| Crystal | Space group | Case | Functional | Result |
|---|---|---|---|---|
| AgIn$_2$PSe$_2$ | I$\bar{4}$m2, No. 119 | - | GGA-PBEsol | softest optical mode frequency at q = 0 (negative if unstable) 30.97 1/cm; lattice thermal conductivity at 300 K, averaged over x, y and z 1.956 W/mK; in-plane (⊥ c) lattice thermal conductivity at 300 K 2.371 W/mK; mean κ$_{lat}$ of the monoisotopic crystal at T = 300 K 1.964 W/mK |
| CuLuO$_2$ | P6$_3$/mmc, No. 194 | - | SevenNet-l3i5 (machine-learned potential) | softest optical mode frequency at q = 0 (negative if unstable) 27.53 1/cm |
| AlSiTa$_4$ | I422, No. 97 | - | vdW-DF2 | softest optical mode frequency at q = 0 (negative if unstable) 91.67 1/cm |
| AuSn$_2$ | R$\bar{3}$m, No. 166 | - | SOGGA | softest optical mode frequency at q = 0 (negative if unstable) 102.7 1/cm |
| TaSi4C5 | Cm | - | PET-OMat-S (machine-learned potential) | softest optical mode frequency at q = 0 (negative if unstable) 67.70 1/cm |
| La2Ag3Zn | Cm | - | GGA-PBEsol | softest optical mode frequency at q = 0 (negative if unstable) 50.26 1/cm; electron-phonon coupling constant λ 0.544; electron mean free path at 300 K 3.495 nm |
| Cd2HgZnTe4 | Cm | - | GGA-PBEsol | softest optical mode frequency at q = 0 (negative if unstable) 23.63 1/cm |
| Cr$_4$GaPdS$_8$ | F$\bar{4}$3m, No. 216 | - | PET-OMat-S (machine-learned potential) | softest optical mode frequency at q = 0 (negative if unstable) -69.04 1/cm |
| Cs$_2$S$_3$Si | C2/m, No. 12 | uniaxially strained by -2.25% along [010] | r2SCAN meta-GGA | softest optical mode frequency at q = 0 (negative if unstable) 30.35 1/cm; mean high-frequency relative permittivity 3.298; directionally averaged long-wavelength refractive index 1.816 |
| FrRbK2OI2 | I4mm | - | r2SCAN meta-GGA | softest optical mode frequency at q = 0 (negative if unstable) 30.83 1/cm; mean high-frequency relative permittivity 2.893; directionally averaged long-wavelength refractive index 1.701 |
| GeSi$_4$Sn$_3$ | R3m, No. 160 | under biaxial strain of +2% in the (0001) plane, other dimensions fixed | PET-OMAD-S (machine-learned potential) | softest optical mode frequency at q = 0 (negative if unstable) 28.83 1/cm |
| YO2 | Immm | - | r2SCAN meta-GGA | softest optical mode frequency at q = 0 (negative if unstable) 101.4 1/cm; lattice thermal conductivity at 300 K, averaged over x, y and z 8.751 W/mK; mean κ$_{lat}$ of the monoisotopic crystal at T = 300 K 8.762 W/mK |
| CoNiGeSi3 | R3m | +1.6% uniaxial strain along [0001] | SevenNet-l3i5 (machine-learned potential) | softest optical mode frequency at q = 0 (negative if unstable) 88.74 1/cm |
| In$_2$N$_4$ScY | Cmmm, No. 65 | - | MACE-MPA-0 (machine-learned potential) | softest optical mode frequency at q = 0 (negative if unstable) 102.0 1/cm |
| Cu$_4$LiY | F$\bar{4}$3m, No. 216 | - | DFT-LDA | softest optical mode frequency at q = 0 (negative if unstable) 137.3 1/cm |
| C$_2$InKO$_6$ | R$\bar{3}$, No. 148 | under biaxial strain of +1.6% in the (0001) plane, other dimensions fixed | r2SCAN meta-GGA | softest optical mode frequency at q = 0 (negative if unstable) 104.9 1/cm; mean high-frequency relative permittivity 2.593; directionally averaged long-wavelength refractive index 1.610; double refraction (n$_e$ − n$_o$) -0.230 |
| AuBaPtZn$_2$ | I4mm, No. 107 | - | MACE-MPA-0 (machine-learned potential) | softest optical mode frequency at q = 0 (negative if unstable) 53.98 1/cm |
| hexagonal OZr | P$\bar{6}$2m, No. 189 | uniaxially strained by +0.8% along [1$\bar{1}$00] | r2SCAN meta-GGA | softest optical mode frequency at q = 0 (negative if unstable) 189.7 1/cm |
| C$_4$HfSn$_2$Ti | P3m1, No. 156 | - | HSE06 hybrid DFT | softest optical mode frequency at q = 0 (negative if unstable) 66.20 1/cm |
| AlFeHfRu | F$\bar{4}$3m, No. 216 | - | GGA-PBEsol | softest optical mode frequency at q = 0 (negative if unstable) 195.6 1/cm |
| CaIn$_4$La | Imm2, No. 44 | - | r2SCAN meta-GGA | softest optical mode frequency at q = 0 (negative if unstable) 34.20 1/cm |
| SrPtZn | P63/mmc | on the lattice of BaPtZn | HSE06 hybrid DFT | softest optical mode frequency at q = 0 (negative if unstable) 42.49 1/cm |
| Fe$_2$MnTi$_3$ | P4/mmm, No. 123 | under 8 GPa | GGA-PBEsol | softest optical mode frequency at q = 0 (negative if unstable) 116.8 1/cm |
| NaP$_2$RbZn$_2$ | P4mm, No. 99 | - | PET-OMat-S (machine-learned potential) | softest optical mode frequency at q = 0 (negative if unstable) 68.98 1/cm |
| CuScSn | P63mc | - | r2SCAN meta-GGA | softest optical mode frequency at q = 0 (negative if unstable) 99.55 1/cm |
| AlAs$_2$In$_5$N$_4$ | P3m1, No. 156 | - | PET-OMat-S (machine-learned potential) | softest optical mode frequency at q = 0 (negative if unstable) 23.83 1/cm |
| AsSc$_2$Sn | R$\bar{3}$m, No. 166 | - | r2SCAN meta-GGA | softest optical mode frequency at q = 0 (negative if unstable) 106.9 1/cm |
| fluorite-type PtSn$_2$ | Fm$\bar{3}$m, No. 225 | -1.2% (110) biaxial strain | optB88-vdW | softest optical mode frequency at q = 0 (negative if unstable) 110.0 1/cm |
| BaPtSe$_6$ | P$\bar{1}$, No. 2 | - | r2SCAN meta-GGA | softest optical mode frequency at q = 0 (negative if unstable) 29.00 1/cm |
| LaNaOS | P4/nmm, No. 129 | - | optB88-vdW | softest optical mode frequency at q = 0 (negative if unstable) 70.59 1/cm |
| Ti2Au3 | C2/m | - | r2SCAN meta-GGA | softest optical mode frequency at q = 0 (negative if unstable) 84.18 1/cm |
| S$_2$TeZn$_3$ | I2$_1$2$_1$2$_1$, No. 24 | under biaxial strain of +3% in the (001) plane, other dimensions fixed | r2SCAN meta-GGA | softest optical mode frequency at q = 0 (negative if unstable) 52.10 1/cm; mean high-frequency relative permittivity 8.459; directionally averaged long-wavelength refractive index 2.909 |